Crystal  Symmetry  Functional  Result
orthorhombic Sr2Fe2F10·H2O  Cmce  r²SCAN+U  absolute value of the nuclear quadrupole coupling constant of hydrogen 0.221 MHz; highest NQR transition frequency for H 0.173 MHz
NaLiHfCl6  P-31c  r²SCAN+rVV10  absolute value of the nuclear quadrupole coupling constant of lithium 0.0065 MHz; highest NQR transition frequency for Li 0.0032 MHz; EFG tensor eigenvalue Vzz for Hf 0.35 ×10²¹ V/m²; η of the EFG at Hf 0.00; absolute value of the nuclear quadrupole coupling constant of hafnium 28.2 MHz; highest NQR transition frequency for Hf 6.05 MHz
HfZr2TaN  P4/mmm  r2SCAN  absolute value of the nuclear quadrupole coupling constant of zirconium 44.8 MHz; highest NQR transition frequency for Zr 13.5 MHz; EFG tensor eigenvalue Vzz for Ta 4.88 ×10²¹ V/m²; η of the EFG at Ta 0.00; absolute value of the nuclear quadrupole coupling constant of tantalum 374 MHz; highest NQR transition frequency for Ta 80.2 MHz
orthorhombic AlGa2Sc3  Cmmm  r2SCAN  absolute value of the nuclear quadrupole coupling constant of aluminum 0.832 MHz; highest NQR transition frequency for Al 0.242 MHz
trigonal SnGa2Co2  P-3m1  r2SCAN  absolute value of the nuclear quadrupole coupling constant of gallium 38.3 MHz; highest NQR transition frequency for Ga 19.1 MHz; EFG tensor eigenvalue Vzz for Sn 26.6 ×10²¹ V/m²; η of the EFG at Sn 0.03
monoclinic Au3Rb6ICl2  C2/m  r²SCAN+rVV10  absolute value of the nuclear quadrupole coupling constant of chlorine 0.651 MHz; highest NQR transition frequency for Cl 0.350 MHz
NHS2O4Cl2  P21/c  r²SCAN+rVV10  absolute value of the nuclear quadrupole coupling constant of hydrogen 0.205 MHz; highest NQR transition frequency for H 0.165 MHz
Ru2PtGa4  I4/mmm  r2SCAN  absolute value of the nuclear quadrupole coupling constant of gallium 39.2 MHz; highest NQR transition frequency for Ga 20.2 MHz
monoclinic W2AgO2F9  P2/c  r²SCAN+rVV10  absolute value of the nuclear quadrupole coupling constant of oxygen 3.19 MHz; highest NQR transition frequency for O 0.958 MHz
tetragonal AuCu2Ni  I4/mmm  r2SCAN  absolute value of the nuclear quadrupole coupling constant of copper 4.94 MHz; highest NQR transition frequency for Cu 2.47 MHz
trigonal Ga2Zn2MgY  P-3m1  r2SCAN  absolute value of the nuclear quadrupole coupling constant of gallium 35.6 MHz; highest NQR transition frequency for Ga 17.8 MHz
orthorhombic Ta2MnO6  Pbcn  r²SCAN+U  absolute value of the nuclear quadrupole coupling constant of tantalum 1084 MHz; highest NQR transition frequency for Ta 228 MHz
hexagonal SnMgSc  P6_3/mmc  r2SCAN  absolute value of the nuclear quadrupole coupling constant of magnesium 5.87 MHz; highest NQR transition frequency for Mg 1.76 MHz; EFG tensor eigenvalue Vzz for Sn 2.85 ×10²¹ V/m²; η of the EFG at Sn 0.00
rhombohedral Ir2Nb3Ta3  R32  r2SCAN  absolute value of the nuclear quadrupole coupling constant of niobium 60.4 MHz; highest NQR transition frequency for Nb 10.1 MHz
rhombohedral GaScTl2I6  R3  r²SCAN+rVV10  absolute value of the nuclear quadrupole coupling constant of gallium 2.49 MHz; highest NQR transition frequency for Ga 1.25 MHz
Li2EuSiO4  I-42m  r2SCAN  absolute value of the nuclear quadrupole coupling constant of europium 9.37 MHz; highest NQR transition frequency for Eu 2.81 MHz; EFG tensor eigenvalue Vzz for Si -0.22 ×10²¹ V/m²; η of the EFG at Si 0.00; EFG tensor eigenvalue Vzz for O 3.56 ×10²¹ V/m²; η of the EFG at O 0.04